{"formula": "TaPtCuZn", "sg": "F-43m", "case": "Ni-for-Pt substitution, 1 in 8", "xc": "LDA", "near-Fermi-level density of states (DOS, window half-width ≈ 0.4 eV) [states/eV per atom]": 0.407}
{"formula": "In₃S₄", "sg": "P-1", "case": "P-for-S substitution (5-fold site), 1 in 20", "xc": "r²SCAN", "near-Fermi-level density of states (DOS, window half-width ≈ 0.4 eV) [states/eV per atom]": 0.177}
{"formula": "ordered YGa₁.₅Al₁.₅", "sg": "R-3m", "case": "neutral Al antisite on the Ga site, 32-atom cell", "xc": "HISS", "near-Fermi-level density of states (DOS, window half-width ≈ 0.4 eV) [states/eV per atom]": 0.284}
{"formula": "titanium(I) fluoride (TiF)", "case": "Cl-for-F substitution in a sheet, 1 in 18", "xc": "r2SCAN+SOC", "near-Fermi-level density of states (DOS, window half-width ≈ 0.4 eV) [states/eV per atom]": 0.414}
{"formula": "CaLa₄Te₅", "sg": "I4/mmm", "xc": "GGA-PBEsol", "near-Fermi-level density of states (DOS, window half-width ≈ 0.4 eV) [states/eV per atom]": 0.597}
{"formula": "CaCu2Sb2O4Se2", "sg": "C2/m", "xc": "rMS-RPBEl", "near-Fermi-level density of states (DOS, window half-width ≈ 0.4 eV) [states/eV per atom]": 0.346}
{"formula": "Nb2C", "sg": "P-3m1", "case": "Bi substituting for Nb, 1 in 18", "xc": "LDA", "near-Fermi-level density of states (DOS, window half-width ≈ 0.4 eV) [states/eV per atom]": 0.452}
{"formula": "L12-ordered CrPt₃", "case": "Bi-for-Cr substitution, 1 in 8", "xc": "r²SCAN", "near-Fermi-level density of states (DOS, window half-width ≈ 0.4 eV) [states/eV per atom]": 1.070, "spin polarization near the Fermi level [%]": 48.62, "largest local magnetic moment (spin contribution) [Bohr magnetons]": 3.319}